{"formula": "YSnF₇", "sg": "P2₁", "xc": "r2SCAN", "electron density of states mass [m_e]": 0.82, "effective density of conduction states at 300 K [per cm³]": 1.9e+19, "distance to the next conduction band [eV]": 0.82, "hole mass [m_e]": 19, "hole density of states mass [m_e]": 17, "effective density of valence states at 300 K [per cm³]": 1.8e+21}
{"formula": "KAlW₂O₈", "sg": "P3̄m1", "xc": "r2SCAN", "electron density of states mass [m_e]": 16, "effective density of conduction states at 300 K [per cm³]": 1.6e+21, "distance to the next conduction band [eV]": 0.00, "hole mass [m_e]": 2.9, "hole density of states mass [m_e]": 8.9, "effective density of valence states at 300 K [per cm³]": 6.6e+20}
{"formula": "PbHgTc₂O₈", "sg": "R3̄m", "xc": "r2SCAN", "electron density of states mass [m_e]": 4.5, "effective density of conduction states at 300 K [per cm³]": 2.4e+20, "distance to the next conduction band [eV]": 0.00, "hole mass [m_e]": 2.7, "hole density of states mass [m_e]": 2.1, "effective density of valence states at 300 K [per cm³]": 7.6e+19}
{"formula": "Li₃Ce₂ScSe₆", "sg": "C2/m", "xc": "r2SCAN", "electron density of states mass [m_e]": 1.2, "effective density of conduction states at 300 K [per cm³]": 3.1e+19, "distance to the next conduction band of its spin [eV]": 0.17, "hole density of states mass [m_e]": 36, "effective density of valence states at 300 K [per cm³]": 5.5e+21, "distance to the next valence band of its spin [eV]": 1.33}